Computed values

| compound | symmetry | case | functional | result |
|---|---|---|---|---|
| InAl4As3Sb2 | Imm2 | (010) surface, 8.4 Å film | HSE06 hybrid DFT | electron affinity 3.9 eV |
| tetragonal CsAgCl2(001) surface | - | 9.7 Å thick film | r2SCAN meta-GGA | ionization energy 5.5 eV |
| AlB2-type ScB2 | P6/mmm | Na substituting for Sc, 1 in 8 | DFT-LDA | density of states within about 0.4 eV of the Fermi level 0.259 states/eV per atom |
| C4 Ru1 Sr3(010) surface | C2/m, No. 12 | 9.4 Å thick film | PET-OMat-S (machine-learned potential) | surface energy 0.8 J/m2 |